HfFe2Pd5 in P4/mmm by r2SCAN => formation energy -0.47 eV/atom
rhombohedral NiPdO₂ in R3̄m by PBEsol => formation energy -0.73 eV/atom